DFT results

Zn2PdBr6 (C2/m); optB86b-vdW; ΔH<sub>f</sub> -0.64 eV atom⁻¹
Sc<sub>2</sub>HfN (C2/m, #12); r2SCAN (remark: the magnetic order is undecided); magnetization 0.07 T; spin polarization ratio at the Fermi energy (absolute value) 16 %
In<sub>10</sub>SnS<sub>14</sub> (102) surface (Pm, #6); r²SCAN+rVV10 (remark: may be polar); surface formation energy 0.51 J/m^2
HfMoN (P4/nmm, #129); r2SCAN; magnetic moment 0.00 μB/atom
KNbF<sub>6</sub> (Fm-3m, #225); a learned potential, harmonic, on a structure that the potential relaxed and DFT didn't; minimum optical mode frequency at Γ from a machine-learning force field (MLFF, imaginary modes negative) -7 cm⁻¹; ML-potential frequency of the top Gamma-point phonon excluding the LO shift 703 cm⁻¹; phonon ω<sub>min</sub> over cell-doubling q (ML potential, < 0 if imaginary) 6 cm⁻¹; highest phonon frequency from a machine-learned interatomic potential 705 cm⁻¹
AuZn<sub>2</sub>Bi (P4/mmm, #123); r²SCAN+rVV10; mass density 11.38 g/cc; energy relative to the most stable decomposition products 244 meV per atom; E<sub>coh</sub> 2.33 eV atom⁻¹; electronic density of states at the Fermi level N(E<sub>F</sub>) 0.38 per eV per atom
Nb2SeO6 (P2); r²SCAN+rVV10; ΔH<sub>f</sub> -2.38 eV atom⁻¹
In2RuTaO8 (P2/c); r2SCAN; theoretical min. direct gap 1.25 eV